Computed values

| crystal | space group | system | observed | theory | calculated band gap [eV] |
|---|---|---|---|---|---|
| monoclinic AlAg₂ | C2/c | (001) surface, 4.6 Å film | - | HSE06 | 0.00 |
| ferberite (iron tungstate) | - | (001) surface, 7.4 Å film | - | HSE06 | 2.19 |
| monoclinic GaMgAs | C2 | - | - | HISS+SOC | 0.61 |
| monoclinic ordered InTe₀.₅Se₀.₅ | Cm | isolated sheet, 1 layer | - | LDA | 1.35 |
| tetragonal AgAuTa | P4/nmm | (110) surface, 4.0 Å film | - | r²SCAN | 0.00 |
| hexagonal SnRh | P6₃/mmc | - | - | PBEsol | 0.00 |
| BaPdSeS | P21/m | - | - | GW (G0W0 from r²SCAN) | 0.91 |
| monoclinic ZnInLaTe₃ | P2₁/m | - | - | r²SCAN | 0.82 |
| TlSe-type thallium indium ditelluride | - | (101) surface, 5.4 Å film | bulk TlInTe2 (I4/mcm): band gap = 0.86 eV (indirect) | HSE06 | 1.51 |
| LaTl5Te4 | C2/m | (010) surface, 4.6 Å film | - | r²SCAN | 1.75 |
| rhombohedral PdSrF₆ | R-3m | (11-20) surface, 7.3 Å film | - | HSE06 | 4.49 |
| hexagonal Al₃PdY₃Si₂ | P-62m | (10-10) surface, 5.9 Å film | - | HSE06 | 0.00 |
| RuRh2 | P-3m1 | (11-20) surface, 4.0 Å film | - | HSE06 | 0.00 |
| RbCaSb | - | (100) film, about 11 Å thick, with Ba for the outermost Ca | - | vdW-DF3-opt2 | 0.50 |
| VPt4Pd2 | C2/m | (100) surface, 8.6 Å film | - | optB86b-vdW | 0.00 |
| rhombohedral ZrHf₂N₂ | R3m | (11-20) surface, 11.2 Å film | - | PBEsol | 0.00 |